formula; symmetry; case; method; remark; result
Si(100)-(2×1), with one H on each dimer atom; -; reaction Si-H* + Ge(OEt)4 → Si-Ge(OEt)3* + EtOH (ligand exchange on a hydrogen-ended surface), 1.18 nm² cell; r2SCAN+rVV10; not checked against measurements; "E(pre-reaction complex) − E(surface) − E(gas-phase reactant) -0.60 eV; E(separated products) − E(separated reactants) -0.38 eV; reaction energy from separated reactants to separated products at the most favorable site found -0.51 eV; net energy change for adsorption plus surface reaction, starting from separated reactants and excluding product desorption -1.01 eV; gaseous product desorption energy 0.63 eV"
bare monoclinic HfO2(-111); -; "etch step *OH + *OH → *O + H2O(g) (H2O forming from OH and a neighbouring OH; once the site has reacted with 2 HF), 1.31 nm² cell"; r2SCAN+rVV10; "not checked against measurements; a better way to the gas may need less; a higher saddle may lie on the way; other bonds change too; the initial surface may have a lower form; the reference surface relaxed to a lower form; the saddle covers only a later part of the step"; effective barrier including desorption, defined as the largest rise from any state to a later state 3.15 eV
hafnon (hafnium silicate); -; F–La defect pair (F_O–La_Hf), charge -1, spin 1/2, about Cs symmetry, nucleus: Si with 4 O at 1.64 to 1.68 Å, 2.87 Å from the atom with the most spin; PBEsol on HSE06 geometries; "this charge is never the stable one; the isotropic part lacks core polarization"; "²⁹Si a_iso -45.6 MHz; anisotropic HF interaction constant b for ²⁹Si (defined by A∥ = a + 2b) -8.67 MHz"
4H-silicon carbide; -; Ga–Mg defect pair (Ga_Si–Mg_Si), 4H phase, net charge -1, total spin 1, silicon h site and silicon k site, approximate point group C1; r2SCAN on HSE06 geometries; "such values missed their lab check; the ground state is unsure; not corrected for spin contamination; D's sign means little"; "spin-spin contribution to the zero-field splitting D -1634 MHz; magnitude of the zero-field splitting parameter E (spin-spin contribution only) 520 MHz"
gaseous InO(OH); -; name: hydroxooxoindium; binary-encounter-Bethe (BEB) theory on G0W0 levels//ωB97X-D3(BJ); not checked against measurements; "total electron ionization cross section at 70 eV 8.21 Å²; total electron ionization cross section at 100 eV 8.33 Å²; total electron ionization cross section at 200 eV 7.18 Å²; total electron ionization cross section at 500 eV 4.56 Å²; total electron ionization cross section at 1000 eV 2.87 Å²"
aqueous cleavage of the Si-Si bond of Si(OH)3-SiH2BH3⁻ (a cluster model of boron-doped silicon) by water; -; pure water, 3 explicit water molecules added, direct adduct-free alternative to the lowest pathway identified; PBE0-D3(BJ)/SMD//B3LYP-D4; this method missed its lab check; Gibbs free energy barrier at 25 °C (largest rise from the reactants or any preceding minimum) 156.7 kJ mol⁻¹
the reaction HCHO* → CH2* + O* on Ru(0001) precovered with 3.1 Me-amd per nm²; -; 1.59 nm² cell, Me-amd: N,N'-dimethylacetamidinate; rev-vdW-DF2; "this method missed its lab check on clean surfaces' barriers; any barrier to entering the layer is left out"; energy of the activated complex relative to the reactant in the gas phase -0.31 eV
TaN (tantalum nitride); P-6m2; In hopping between interstitial positions; optB86b-vdW on r2SCAN geometries; not checked against measurements; "activation energy for migration within the (001) plane 3.50 eV; upper bound on the migration barrier for three-dimensional diffusion 3.81 eV; dissolution energy of In at the rate-limiting saddle point (reference: bulk indium) 18.57 eV; E_int − E_min, with E_int for the true interstitial and E_min for the lowest-energy form, on a host site 0.61 eV; interstitial migration energy Em along a path that never takes a substitutional site 3.04 eV"
bare AlN(10-10) surface; -; recoil ejection of Al from the surface, PKA: Al, 3 Al-N bonds to the surface, depth 0.21 Å below the highest atom, polar angle 25° from the outward normal, random unblocked azimuth, 0.93 nm² cell, 0 K; r2SCAN molecular dynamics; "not checked against measurements; a weaker kick sends it skimming sideways, and might free it in the end; from the kinematics of one elastic head-on hit from behind, so not a sputtering threshold"; "minimum incident He ion energy to reach the recoil threshold 33.6 eV; minimum incident Ne ion energy to reach the recoil threshold 15.5 eV; minimum incident Ar ion energy to reach the recoil threshold 15.7 eV; minimum incident Kr ion energy to reach the recoil threshold 20.5 eV; minimum incident Xe ion energy to reach the recoil threshold 26.8 eV; electron energy Ee required to produce the threshold recoil in a head-on elastic collision 161 keV"
ordered Hf0.5Zr0.5O2; Pc; Y–H defect pair (Y_Zr–H_i), polar orthorhombic phase, Hf and Zr in alternate (001) planes, charge -1, spin 1/2, about C1 symmetry, nucleus: Y with 7 O at 2.15 to 2.36 Å and 1 H at 2.69 Å, part of the defect, 5.09 Å from the atom with the most spin; PBEsol on HSE06 geometries; "hardly checked against measurements for such a metal; this charge is never the stable one; the isotropic part lacks core polarization"; "isotropic HFCC of ⁸⁹Y 0.79 MHz; Y-89 axial HFCC b (A∥ = a_iso + 2b) -0.11 MHz"
rhombohedral molybdenum disulphide; -; Mg interstitial; HSE06; "a lower state may be missing; a less sure level; may be too deep; a charge may not be stable; this method missed its lab check"; (+/0) defect level below the bottom of the conduction band 0.12 eV
Ni occupying Ti sites at the (113) twin plane in C54 TiSi2; -; solute loading 1.4 atoms nm⁻², a the shortest axis, c the longest; r²SCAN; not checked against measurements; E_seg at the most stable site vs. the same site type in bulk TiSi2 (negative if bound) -1.89 eV
Ni(CH2CHCH2)Cp adsorbed on Al-terminated Ni2Al3(10-11); -; -; rev-vdW-DF2; -; "shortest adsorbate-to-substrate C–Al bond distance 2.05 Å; d_max(Ni-C) within the adsorbate 2.17 Å; longest C-C bond length in the adsorbate 1.49 Å; d_Ni–H of the adsorbed species 1.76 Å; d_C–H of the adsorbed species 1.16 Å"
ScAl; Pm-3m; Ir migration by the vacancy mechanism, on Sc's site, paired with a vacancy of Sc; optB86b-vdW on r2SCAN geometries; "not checked against measurements; a lower resting form in this method isn't counted; activation energies built on it missed their lab check"; "migration barrier in all three dimensions 1.21 eV; E_saddle,max (solute hops) − E_min (solute–vacancy pair) 1.21 eV"
amorphous In-Ga-Zn oxide (In:Ga:Zn = 1:3:2); -; O atom (bonded to 2 In and 1 Ga at 1.86 to 2.15 Å), defect-free, quenched sample 8; HSE06 on r2SCAN geometries; "such values missed their lab check; a learned potential made the glass"; ¹⁷O quadrupolar coupling constant C_Q 5.09 MHz
substitution of C7H6N2 for H2O in aqueous [Cu(H2O)6]²⁺ to form [Cu(C7H6N2)(H2O)5]²⁺; -; ligand, in any protonation state: benzimidazole; ωB97M-V/C-PCM//B3LYP-D4 with no outer waters; the same calculation in ωB97M-V/SMD missed its lab check; log10 K_assoc at T = 25 °C 5.5